Within one-shot HSE06 on r2SCAN+rVV10 orbitals and geometries, a free-standing (111) film of 5 cation layers cut from polar orthorhombic (Pca21) Hf0.5Zr0.5O2 (polar axis c, Hf and Zr in alternate planes, with 1 × (NH2⁻ added on the positive face and H⁺ added on the negative face) per 45 Å² cell) (remark: not checked against measurements; sensitive to the arrangement of H; the k-mesh can miss a band edge) is found to have a depth of the bulk conduction band minimum below the vacuum level of the positive polar face of 1.60 eV and an E_ea relative to the bulk conduction-band edge (negatively polarised face) of 1.39 eV. an isolated slab with 5 metal-atom layers built from bulk P21/c ZrO₂ in the (1̄01) orientation (bare) was studied in one-shot HSE06 on r2SCAN+rVV10 orbitals and geometries (remark: not checked against measurements; the k-mesh can miss a band edge), where its mean electron affinity χ of the two faces, referenced to the bulk conduction band minimum equals 2.34 eV. Within r2SCAN+rVV10, an unsupported (111) nanosheet comprising 5 cationic layers of c-HfO₂ (Fm-3m) (with 4 H2O taken up on each face per 44 Å² cell) (remark: not checked against measurements; the lowest empty level may be a vacuum state; the film left that phase as it relaxed, and what it became depends on the search; some molecules are loosely bound and turn easily; sensitive to the arrangement of H; the k-mesh can miss a band edge) is found to have an electron affinity χ on the side with the higher vacuum level of 0.59 eV, an EA (lower-vacuum-level face) of 0.53 eV and a calculated E_g (counting any surface states) of 4.87 eV. Within one-shot HSE06 on r2SCAN+rVV10 orbitals and geometries, a free-standing wurtzite (P6_3mc) ZnO(101̄0) slab with 6 cation layers (2×1 cell, with 1 × (3 O replaced by 2 N) on each face per 34 Å² cell) (remark: not checked against measurements; the k-mesh can miss a band edge) is found to have a mean electron affinity χ of the two faces, referenced to the bulk conduction band minimum of 4.16 eV. Within one-shot HSE06 on r2SCAN+rVV10 orbitals and geometries, a free-standing (112)-oriented anatase TiO₂ film (I41/amd, 6 cation layers thick) (with 3 H2O taken up on each face per 29 Å² cell) (remark: not checked against measurements; some molecules are loosely bound and turn easily; sensitive to the arrangement of H; one-shot gaps come out too wide in this compound; the k-mesh can miss a band edge) is found to have a mean electron affinity χ of the two faces, referenced to the bulk conduction band minimum of 3.71 eV.